Calculated properties

monoclinic Na2Sr3PaSe6 (space group C2/m, monoclinic) | r²SCAN+rVV10 | spontaneous magnetization: 0.034 T
monoclinic FeNiGe (space group P2_1/m, monoclinic) | r²SCAN | spontaneous magnetization: 0.86 T | Fermi-level spin polarization: -28 %
ZnCrF5 (space group C2/c) | r²SCAN+U | spontaneous magnetization: 0.41 T
tetragonal Ti5Co4In (space group P4/mmm, tetragonal) | r²SCAN | spontaneous magnetization: 0.33 T | Fermi-level spin polarization: 37 %
trigonal RbAgNpCl6 (space group P-31c, trigonal) | r²SCAN+U | spontaneous magnetization: 0.11 T
Sr2GdUO6 (space group Fm-3m) | r²SCAN+U | spontaneous magnetization: 0.56 T
rhombohedral Ce2MnScS6 (space group R3, rhombohedral) | r²SCAN | spontaneous magnetization: 0.30 T | Fermi-level spin polarization: 100 %
tetragonal ordered Mg0.5Zn0.5Zr (space group P4mm, tetragonal) | r²SCAN | spontaneous magnetization: 0.034 T | Fermi-level spin polarization: 12 %
tetragonal Ti3Co2Al (space group P4/mmm, tetragonal) | r²SCAN | spontaneous magnetization: 0.38 T | Fermi-level spin polarization: 64 %
Ba7Pt3 (space group P63mc) | r²SCAN | spontaneous magnetization: 0.012 T | Fermi-level spin polarization: 11 %
tetragonal Mn2Fe5Al (space group I4/mmm, tetragonal) | r²SCAN | spontaneous magnetization: 1.45 T | Fermi-level spin polarization: -45 %
rhombohedral Co2Ni3 (space group R-3m, rhombohedral) | r²SCAN | spontaneous magnetization: 1.29 T | Fermi-level spin polarization: -72 % [lab value: Ni0.6Co0.4 (alloy, fcc, Fm-3m): saturation magnetisation = 1.16 T]
tetragonal Ti2NbAuC (space group P4/mmm, tetragonal) | r²SCAN | spontaneous magnetization: 0.15 T | Fermi-level spin polarization: 59 %
tetragonal Fe3Co4Ir (space group P4/mmm, tetragonal) | r²SCAN | spontaneous magnetization: 2.15 T | Fermi-level spin polarization: -61 %
tetragonal La4InSb2 (space group I-42d, tetragonal) | r²SCAN+rVV10 | spontaneous magnetization: 0.031 T | Fermi-level spin polarization: 10 %
monoclinic Fe5Co2 (space group C2/m, monoclinic) | r²SCAN | spontaneous magnetization: 2.48 T | Fermi-level spin polarization: -32 %